First-principles data

| Crystal | System | Method | Remark | Lower bound of log10 of the Mo(110)-to-hydroxylated-Si3N4 uptake-rate ratio at 400 °C | Lower bound of log10 of the Mo(110)-to-hydroxylated-Si3N4 uptake-rate ratio at 550 °C | Upper bound on log₁₀(r_Mo(110)/r_Si3N4) for hydroxylated Si3N4 at 400 °C | Upper bound on log₁₀(r_Mo(110)/r_Si3N4) for hydroxylated Si3N4 at 550 °C |
|---|---|---|---|---|---|---|---|
| bare Mo(110) surface versus the β-Si3N4(0001) surface with 6.0 OH per nm² and 6.0 NH per nm² | initial uptake of MoCl5 after the inhibitor butanal (100 Pa; a full layer wherever it stays), p_precursor = 10 Pa | transition-state theory on rev-vdW-DF2//r²SCAN+rVV10 (no better than guessing on published processes) | this method missed its lab check on sticking probabilities; first steps on ideal surfaces, not a film's selectivity; the limits are for a further step that takes 1 s or no time; the slab has a lower form; this approach missed its lab check on selectivity; uptake on Mo(110) is rough; uptake on hydroxylated Si3N4 may be too high | -3.0 | -5.0 | 0.7 | 0.5 |